r2SCAN+rVV10 on r2SCAN geometries gives the recoil ejection of OH from the surface of β-Si3N4(0001) with 6.0 OH and 6.0 NH per nm² (kick along the outward normal to the group OH as a whole, which has 1 O-Si bond to the surface and whose O is outermost, 1.50 nm² cell at 0 K) (remark: not checked against measurements) a frozen-fragment dissociation energy for loss of neutral OH of 6.02 eV.
r2SCAN+rVV10 on r2SCAN geometries gives the recoil ejection of F from the surface of initially clean asymmetric-dimer Si(100)-p(2×2) with HF added to a coverage of 6.8 × 10¹⁴ cm⁻² (outermost F atom with 1 F-Si bond to the surface, recoil along the outward surface normal, 1.18 nm² cell, 0 K) (remark: the same calculation in r2SCAN missed its lab check on differences between elements' cohesive energies) a rigid dissociation energy for loss of neutral F (no atoms relaxed) of 6.76 eV.
r2SCAN+rVV10 on r2SCAN geometries gives the recoil ejection of SiF2 from the surface of α-quartz SiO2(0001) with 9.7 geminal silanols per nm², then modified (OH replaced by F: 6.3 per nm²) (SiF$_2$ launched as a whole along the outward normal, its Si having 2 bonds to surface O and lying 1.28 Å below the outermost atom, 1.44 nm² surface cell, T = 0 K) (remark: not checked against measurements) a frozen-fragment dissociation energy for loss of neutral SiF$_2$ of 10.75 eV.
r2SCAN gives the recoil ejection of F from the surface of clean TiN(100) surface after addition of 1.4 F/nm² (outermost F atom with 1 F-Ti bond to the surface, recoil along the outward surface normal, 0.71 nm² cell, 0 K) (remark: not checked against measurements) a rigid dissociation energy for loss of neutral F (no atoms relaxed) of 6.12 eV.
r2SCAN gives the recoil ejection of F from the surface of (100)-oriented Si$_{0.5}$Ge$_{0.5}$ (2×1 reconstruction, starting termination of one H per dimer atom, subsequent HF uptake of 4.9 nm⁻²) (outermost F atom with 1 F-Si bond to the surface, recoil along the outward surface normal, 1.22 nm² cell, 0 K) (remark: not checked against measurements) a rigid dissociation energy for loss of neutral F (no atoms relaxed) of 6.74 eV.
HSE06 on r2SCAN geometries predicts that the recoil ejection of OH from the surface of hydroxylated α-Al2O3(1-102), with 4.1 terminal OH and 4.1 bridging OH per nm² (1.22 nm² cell, 0 K, initial velocity along the outward normal given to the whole OH unit, which is anchored by 1 O-Al bond and whose O sits 0.75 Å below the top atom) (remark: not checked against measurements) has a frozen-fragment dissociation energy for loss of neutral OH of 6.08 eV.
HSE06 on r2SCAN geometries gives the recoil ejection of F from the surface of fluorinated monoclinic HfO2(001), with 7.6 bridging F per nm² (F knocked outward at 0° to the surface normal, no atom higher, 2 F-Hf bonds to the substrate, 1.06 nm² supercell at 0 K) (remark: not checked against measurements) a rigid dissociation energy for loss of neutral F (no atoms relaxed) of 7.09 eV.
r2SCAN+rVV10 on r2SCAN geometries gives the recoil ejection of Al from the surface of uncovered NiAl(110) substrate (kick along the outward normal to the Al atom, which has 6 Al-Ni and 4 Al-Al bonds to the surface and is outermost, 0.92 nm² cell at 0 K) (remark: not checked against measurements) a rigid dissociation energy for loss of neutral Al (no atoms relaxed) of 6.47 eV.
r2SCAN+rVV10 on r2SCAN geometries predicts that the recoil ejection of Cl from the surface of initially clean W(110) surface with Cl at a coverage of 4.7 × 10¹⁴ cm⁻² (Cl knocked outward at 0° to the surface normal, no atom higher, 3 Cl-W bonds to the substrate, 0.85 nm² supercell at 0 K) (remark: the same calculation in r2SCAN missed its lab check on differences between elements' cohesive energies) has a rigid dissociation energy for loss of neutral Cl (no atoms relaxed) of 4.45 eV.
PBEsol on r2SCAN geometries gives the recoil ejection of Ag from the surface of pristine silver (111) surface (kick along the outward normal to the Ag atom, which has 9 Ag-Ag bonds to the surface and is outermost, 0.86 nm² cell at 0 K) (remark: the same calculation in r2SCAN missed its lab check on differences between elements' cohesive energies) a rigid dissociation energy for loss of neutral Ag (no atoms relaxed) of 3.79 eV.